Calculated properties

When the Si vacancy (V_Si) near the SiO₂/4H-SiC(112̄0) interface (5.3 Å into the 4H-SiC from interface 1, at a site bonded to 4 C) is calculated with HSE06 hybrid DFT (remark: one site in one model; the defect moves or rebonds away from this site; this method missed its lab check), the isotropic hyperfine constant a_iso for C1̄3 on the atom carrying the most spin, charge state 0 is 61.3 MHz. When C_O-H complex near the a-HfO₂/a-InGaZn₄O₇ interface (0.2 Å into the amorphous HfO2 from interface 1) is calculated with HSE06 hybrid DFT (remark: one site in one model; its depth differs with its charge; this method missed its lab check), the isotropic hyperfine constant a_iso for C1̄3 on the atom carrying the most spin, charge state 0 is 36.1 MHz.